Task: estimate the LAK on r2SCAN geometries result for an O atom (bonded to 2 In, 1 Ga and 1 Zn; 3.35 Å from the defect) at an O vacancy (charge +2; the missing O was bonded to 1 In, 1 Ga and 1 Zn; nearest metals Zn at 2.0 Å, In at 2.3 Å, Ga at 2.5 Å, Zn at 3.1 Å and In at 3.3 Å) in a-InGaZnO4 (cooling rate 270 K/ps) (remark: such values missed their lab check; a learned potential made the glass; the sign means little, as η is near 1).
Answer: ¹⁷O quadrupole coupling constant (C_Q) 0.86 MHz

Task: estimate the HSE06 ΔSCF on r2SCAN+rVV10 geometries result for a C atom (in C5H5Ru; bonded to H, 2 C and Ru; one of 5 alike) of the adsorbed product of the step O-H* + RuCp2 → O-Ru(C5H5)* + CpH on α-cristobalite SiO2(101) surface with 4.9 single silanol groups per nm² (adsorbed at an areal density of 0.61/nm²) (remark: not checked against measurements; the product may have lower forms).
Answer: core-level C 1s binding-energy shift (relative to C bonded to H, 2 C and Ru in gaseous RuCp2) 0.56 eV